Crystal & System & Method & Remark & Standard Gibbs energy difference (products − reactants) at 25 °C [kJ/mol] \\
\hline
aqueous conversion of [Ti(C2H3O2)2(OH)3]⁻ (distorted octahedral, singlet, ligand bound by 3 carboxyl O) to [TiO(C2H3O2)2(OH)]⁻ (octahedral, singlet, ligand bound by 4 carboxyl O) & balanced by liquid water; ligand, in any protonation state: acetate & ωB97M-V/SMD//B3LYP-D4 with no outer waters & not checked against measurements & -4.6 \\
aqueous conversion of [TiO(C9H7NO)(H2O)4]²⁺ (distorted octahedral, singlet, ligand bound by 1 phenolic O, protonated at ring N) to [Ti(C9H7NO)(OH)2(H2O)3]²⁺ (octahedral, singlet, ligand bound by 1 phenolic O, protonated at ring N) & balanced by liquid water; ligand, in any protonation state: 8-hydroxyquinolinate & r2SCAN-D4/SMD//B3LYP-D4 with no outer waters & not checked against measurements & -16.9 \\
aqueous conversion of [Si(C9H6NO)(OH)4]⁻ (trigonal bipyramidal, singlet, ligand bound by 1 phenolic O) to [Si(C9H6NO)(OH)4]⁻ (octahedral, singlet, ligand bound by 1 phenolic O and 1 ring N) & ligand, in any protonation state: 8-hydroxyquinolinate & PBE0-D3(BJ)/SMD//B3LYP-D4 with no outer waters & not checked against measurements & 4.7 \\
aqueous conversion of [Ce(H2NSO3)(H2O)8]²⁺ (tricapped trigonal prismatic, doublet, ligand bound by 1 sulfuryl O) to [Ce(H2NSO3)(H2O)7]²⁺ (dodecahedral, doublet, ligand bound by 1 sulfuryl O) & balanced by liquid water; ligand, in any protonation state: sulfamate & ωB97M-V/SMD//B3LYP-D4 with no outer waters & not checked against measurements & 1.1 \\
aqueous conversion of [Ru(C2H3O2)(OH)3(H2O)2] (octahedral, triplet, ligand bound by 1 carboxyl O) to [Ru(C2H3O2)(OH)3(H2O)] (trigonal bipyramidal, singlet, ligand bound by 1 carboxyl O) & balanced by liquid water; ligand, in any protonation state: acetate & PBE0-D3(BJ)/SMD//B3LYP-D4 with no outer waters & not checked against measurements & -8.7 \\
aqueous conversion of [WO2(C4H4O5)(OH)]⁻ (distorted octahedral, singlet, ligand bound by 1 alcohol O and 2 carboxyl O, protonated at carboxyl O) to [WO(C4H3O5)(OH)2]⁻ (octahedral, singlet, ligand bound by 1 alcohol O and 2 carboxyl O) & balanced by liquid water; ligand, in any protonation state: L-malate & LC-ωPBE-D3(BJ)/SMD//B3LYP-D4 with no outer waters & not checked against measurements & 1.3 \\
aqueous conversion of [TaO(C2H4NO2)2(OH)2]⁻ (pentagonal bipyramidal, singlet, ligand bound by 2 amine N and 2 carboxyl O) to [TaO(C2H4NO2)(C2H5NO2)(OH)3]⁻ (octahedral, singlet, ligand bound by 1 amine N and 1 carboxyl O, protonated at amine N) & balanced by liquid water; ligand, in any protonation state: glycinate & PBE0-D3(BJ)/SMD//B3LYP-D4 with no outer waters & not checked against measurements & 18.3 \\
aqueous conversion of [Te(H2PO4)(OH)3] (seesaw, singlet, ligand bound by 1 phosphoryl O, protonated at phosphoryl O ×2) to [Te(H2PO4)(OH)3(H2O)2] (octahedral, singlet, ligand bound by 1 phosphoryl O, protonated at phosphoryl O ×2) & balanced by liquid water; ligand, in any protonation state: phosphate & LC-ωPBE-D3(BJ)/SMD//B3LYP-D4 with no outer waters & not checked against measurements & 23.6 \\
aqueous conversion of [Mg(C6H5O2)(H2O)4]⁺ (octahedral, singlet, ligand bound by 1 phenolic O and 1 phenolic OH, protonated at coordinated phenolic O) to [Mg(C6H5O2)(H2O)3]⁺ (trigonal bipyramidal, singlet, ligand bound by 1 phenolic O and 1 phenolic OH, protonated at coordinated phenolic O) & balanced by liquid water; ligand, in any protonation state: catecholate & LC-ωPBE-D3(BJ)/SMD//B3LYP-D4 with no outer waters & not checked against measurements & 11.7 \\
aqueous conversion of [Y(NO3)(OH)(H2O)5]⁺ (distorted dodecahedral, singlet, ligand bound by 2 O) to [Y(NO3)(OH)(H2O)6]⁺ (dodecahedral, singlet, ligand bound by 1 O) & balanced by liquid water; ligand, in any protonation state: nitrate & ωB97M-V/SMD//B3LYP-D4 with no outer waters & not checked against measurements & 12.2 \\
aqueous conversion of [Pb(C2H7NO)(OH)]⁺ (distorted trigonal pyramidal, singlet, ligand bound by 1 alcohol OH and 1 amine N, protonated at coordinated alcohol O) to [Pb(C2H7NO)(OH)(H2O)]⁺ (trigonal pyramidal, singlet, ligand bound by 1 amine N, protonated at alcohol O) & balanced by liquid water; ligand, in any protonation state: ethanolamine & ωB97M-V/SMD//B3LYP-D4 with no outer waters & not checked against measurements & 8.1 \\
aqueous conversion of [Sn(C2H7NO)(OH)(H2O)]⁺ (distorted seesaw, singlet, ligand bound by 1 alcohol OH and 1 amine N, protonated at coordinated alcohol O) to [Sn(C2H7NO)(OH)]⁺ (trigonal pyramidal, singlet, ligand bound by 1 alcohol OH and 1 amine N, protonated at coordinated alcohol O) & balanced by liquid water; ligand, in any protonation state: ethanolamine & LC-ωPBE-D3(BJ)/SMD//B3LYP-D4 with no outer waters & not checked against measurements & -1.0 \\
aqueous conversion of [Ga(C5H10NO2S)(H2O)4]²⁺ (octahedral, singlet, ligand bound by 1 amine N and 1 carboxyl O) to [Ga(C5H10NO2S)(H2O)3]²⁺ (octahedral, singlet, ligand bound by 1 amine N, 1 carboxyl O and 1 thioether S) & balanced by liquid water; ligand, in any protonation state: L-methioninate & LC-ωPBE-D3(BJ)/SMD//B3LYP-D4 with no outer waters & not checked against measurements & -4.4 \\
aqueous conversion of [Sc(C6H5O2)(H2O)6]²⁺ (pentagonal bipyramidal, singlet, ligand bound by 1 phenolic O, protonated at phenolic O) to [Sc(C6H5O2)(H2O)7]²⁺ (dodecahedral, singlet, ligand bound by 1 phenolic O, protonated at phenolic O) & balanced by liquid water; ligand, in any protonation state: catecholate & LC-ωPBE-D3(BJ)/SMD//B3LYP-D4 with no outer waters & not checked against measurements & 16.0 \\
the aqueous conversion of [Ce(C4H4O4)(H2O)8]⁺ (capped square antiprismatic, doublet, ligand bound by 1 carboxyl O) to [Ce(C4H4O4)(H2O)7]⁺ (dodecahedral, doublet, ligand bound by 1 carboxyl O) & balanced by liquid water; ligand, in any protonation state: succinate & ωB97M-V/SMD//B3LYP-D4 with no outer waters & not checked against measurements & 10.3 \\
aqueous conversion of [Sc(C2O4)2(H2O)3]⁻ (pentagonal bipyramidal, singlet, ligand bound by 4 carboxyl O) to [Sc(C2O4)2(H2O)4]⁻ (dodecahedral, singlet, ligand bound by 4 carboxyl O) & balanced by liquid water; ligand, in any protonation state: oxalate & ωB97M-V/SMD//B3LYP-D4 with no outer waters & not checked against measurements & 19.8 \\
aqueous conversion of [In(C6H6O7)(H2O)4]⁺ (capped trigonal prismatic, singlet, ligand bound by 1 alcohol OH and 2 carboxyl O, protonated at carboxyl O and coordinated alcohol O) to [In(C6H6O7)(H2O)4]⁺ (octahedral, singlet, ligand bound by 1 alcohol O and 1 carboxyl O, protonated at carboxyl O ×2) & ligand, in any protonation state: citrate & ωB97M-V/SMD//B3LYP-D4 with 12 explicit outer waters and a learned potential's vibrations & not checked against measurements; unsure by about 10 kJ/mol & 1.0 \\
aqueous conversion of [Ce(C4H5NO4)(H2O)6]⁺ (tricapped trigonal prismatic, doublet, ligand bound by 1 amine N and 2 carboxyl O) to [Ce(C4H5NO4)(H2O)5]⁺ (dodecahedral, doublet, ligand bound by 1 amine N and 2 carboxyl O) & balanced by liquid water; ligand, in any protonation state: L-aspartate & LC-ωPBE-D3(BJ)/SMD//B3LYP-D4 with no outer waters & not checked against measurements & -7.0 \\
the aqueous conversion of [Ti(C6H4O2)2(OH)2]²⁻ (distorted octahedral, singlet, ligand bound by 4 phenolic O) to [Ti(C6H4O2)(C6H5O2)(OH)3]²⁻ (octahedral, singlet, ligand bound by 3 phenolic O, protonated at phenolic O) & balanced by liquid water; ligand, in any protonation state: catecholate & r2SCAN-D4/SMD//B3LYP-D4 with no outer waters & not checked against measurements & 30.5 \\
aqueous conversion of [Ti(SO4)2(H2O)4] (pentagonal bipyramidal, singlet, ligand bound by 3 sulfuryl O) to [Ti(HSO4)(SO4)(OH)(H2O)3] (octahedral, singlet, ligand bound by 2 sulfuryl O, protonated at sulfuryl O) & balanced by liquid water; ligand, in any protonation state: sulfate & ωB97M-V/SMD//B3LYP-D4 with 12 explicit outer waters and a learned potential's vibrations & not checked against measurements; unsure by about 10 kJ/mol & 12.0 \\
aqueous conversion of [Sn(NO3)(OH)(H2O)] (roughly pyramidal, with the ion at the apex, singlet, ligand bound by 2 O) to [Sn(NO3)(OH)(H2O)2] (seesaw, singlet, ligand bound by 1 O) & balanced by liquid water; ligand, in any protonation state: nitrate & PBE0-D3(BJ)/SMD//B3LYP-D4 with no outer waters & not checked against measurements & 5.0 \\
the aqueous conversion of [Ca(SO4)(OH)(H2O)5]⁻ (distorted pentagonal bipyramidal, singlet, ligand bound by 1 sulfuryl O) to [Ca(SO4)(OH)(H2O)4]⁻ (pentagonal bipyramidal, singlet, ligand bound by 2 sulfuryl O) & balanced by liquid water; ligand, in any protonation state: sulfate & ωB97M-V/SMD//B3LYP-D4 with no outer waters & not checked against measurements & -4.6 \\
aqueous conversion of [Sn(C6H4O2)2(H2O)2] (distorted octahedral, singlet, ligand bound by 4 phenolic O) to [Sn(C6H4O2)2(H2O)3] (pentagonal bipyramidal, singlet, ligand bound by 4 phenolic O) & balanced by liquid water; ligand, in any protonation state: catecholate & LC-ωPBE-D3(BJ)/SMD//B3LYP-D4 with no outer waters & not checked against measurements & 33.4 \\
aqueous conversion of [Fe(C2H5O7P2)(H2O)4]⁻ (octahedral, quintet, ligand bound by 2 phosphoryl O, protonated at alcohol O and phosphoryl O) to [Fe(C2H5O7P2)(H2O)3]⁻ (trigonal bipyramidal, quintet, ligand bound by 2 phosphoryl O, protonated at alcohol O and phosphoryl O) & balanced by liquid water; ligand, in any protonation state: 1-hydroxyethane-1,1-diphosphonate & LC-ωPBE-D3(BJ)/SMD//B3LYP-D4 with no outer waters & not checked against measurements & 12.3 \\